4H-SiC, H interstitial adjacent to Si on the C site (H_i–Si_C), at a hexagonal (h) C lattice site, total spin moment 1 μB in the 0 charge state and 0 μB in the -1 charge state, a metastable rather than ground state in the -1 charge state by DD-r2SCAN + one-dimensional multiphonon theory with HSE06 coupling (remark: one charge is never the lowest (negative U); such values missed their lab check badly, and real capture can be far faster) => direct multiphonon capture cross-section at 300 K (electron capture at charge 0) 2e-16 cm²